First-principles data

## the reaction SiIN(CH3)2* → SiN(CH3)2* + I* on Mo/Si-terminated tetragonal MoSi2(110)
harmonic transition-state theory on RPBE//rev-vdW-DF2 results
remark: the saddle has no imaginary mode on a rigid slab
log10 of the site-normalized backward rate constant in s⁻¹ at unit coverages, 300 °C: 11.7

## Ni(TMEDA)Cl2* + AlI3* → Ni(TMEDA)Cl* + AlClI3* on Al-terminated Ni2Al3(10-11), tmeda: tetramethylethylenediamine
harmonic transition-state theory on optB88-vdW//rev-vdW-DF2 results
remark: the same calculation in rev-vdW-DF2 missed its lab check on barriers; an adsorbate has partly split; further bonds break past the saddle
log10 of the site-normalized backward rate constant in s⁻¹ at unit coverages, 300 °C: 9.6

## the reaction SiCl3OC(CH3)(CHC(CH3)(O))* → acac* + SiCl3* on Sc/Si-terminated ScSi(010) (axes c < a < b), acac: acetylacetonate
harmonic transition-state theory on r2SCAN+rVV10//rev-vdW-DF2 results
remark: the same calculation in rev-vdW-DF2 missed its lab check on barriers; the path may rise further; it probably has a faster way to split; only an estimate, as no saddle converged
log10 of the site-normalized backward rate constant in s⁻¹ at unit coverages, 300 °C: -3.3
log10 of the reaction probability per incident gas molecule at 300 °C: 0.0

## the reaction Ir(EtCp)(cod)* + O* → Ir(cod)* + cyclo[C(CH2CH3)(O)CHCHCHCH]* on Ir(211), cod: 1,5-cyclooctadiene
harmonic transition-state theory on r2SCAN+rVV10//rev-vdW-DF2 results
remark: the same calculation in rev-vdW-DF2 missed its lab check on barriers; the saddle is only one stage's, and another may be higher; the barrier may be far too high, as the path may not begin at the reactant's lowest pose; DFT didn't follow the whole path
log10 of the site-normalized backward rate constant in s⁻¹ at unit coverages, 300 °C: -12.6

## reaction Rh(EtCp)(chd)* → Rh(cyclo[CH2CHCHCHCHCH])(EtCp)* + H* on Rh(100), chd: 1,3-cyclohexadiene
harmonic transition-state theory on rev-vdW-DF2 results
remark: this method missed its lab check on barriers; an adsorbate's ring lies on the surface, and has nearly left its metal; a lower path, on which other bonds change too, may exist
log10 of the site-normalized backward rate constant in s⁻¹ at unit coverages, 300 °C: -26.5

## the reaction cyclo[CH(SiH2)CHCHCHCH]* → cyclo[CH(SiH)CHCHCHCH]* + H* on Si/Ti-terminated C54-TiSi2(131) (axes a < b < c)
harmonic transition-state theory on RPBE//rev-vdW-DF2 results
log10 of the site-normalized backward rate constant in s⁻¹ at unit coverages, 300 °C: 4.2

## reaction Hf(N(CH3)2)4* → Hf(CH3NCH2)(N(CH3)2)3* + H* on Si-terminated HfSi(210) (axes b < c < a)
harmonic transition-state theory on RPBE//rev-vdW-DF2 results
log10 of the site-normalized backward rate constant in s⁻¹ at unit coverages, 300 °C: 5.0
log10 of the reaction probability per incident gas molecule at 300 °C: -20.1

## reaction Si3H8* → SiH3SiHSiH3* + H* on Si-terminated MnP-type RhSi(011) (axes b < a < c) precovered with 4.4 CH2CHCH2 per nm², supercell area of 1.58 nm²
harmonic transition-state theory on rev-vdW-DF2 results
remark: this method missed its lab check on clean surfaces' barriers; the layer rearranges into a higher form than its reference, and a lower one may exist; a pose with a barely broken bond is lower; an adsorbed state may be short-lived; the saddle has no imaginary mode on a rigid slab; the barrier may be too low, as DFT didn't follow the whole path
log10 of the site-normalized backward rate constant in s⁻¹ at unit coverages, 300 °C: -0.3